DFT results

With HSE06 with spin-orbit coupling where it matters, at 300 K, we obtain for As3 Ca3 Ga1 in Pnma, orthorhombic a hole density-of-states effective mass (HSE06) of 0.38 m₀.
With HSE06 with spin-orbit coupling where it matters, at 300 K, we obtain for chalcopyrite zinc silicon diarsenide a hole density-of-states effective mass (HSE06) of 0.34 m₀.
Calculations on chalcopyrite magnesium silicon arsenide with HSE06 yield a hole density-of-states effective mass (HSE06) of 0.36 m₀, a valence band complexity factor Nv*K* from HSE06 of 0.9, a HSE06 hole effective mass along the lightest direction of 0.25 m₀, a HSE06-calculated hole mass mh along the highest-mass direction of 0.53 m₀, a smallest HSE06-calculated vertical energy distance from the hole band to the next band near the VB edge of 0.20 eV and an assured valence-band Fermi surface complexity factor Nv*K* from HSE06 of 0.9.
Calculations on CdZn7Se8 in F-43m with HSE06 with spin-orbit coupling where it matters, at 300 K yield a hole density-of-states effective mass (HSE06) of 1.09 m₀.